rev-vdW-DF2 gives CH$_{3}$CH$_{2}$CH$_{2}$C(a) → CH$_{3}$CH$_{2}$CHC(a) + H(a) on the Ru(10$\bar{1}$1) facet a C-H distance in the transition state (breaking bond) of 1.67 Å, a magnitude of the transition state's imaginary frequency (rigid slab) of 763 cm-1, a net Bader charge on the adsorbate in the transition state of -0.56 e and a zero-point correction to the forward barrier of -0.13 eV.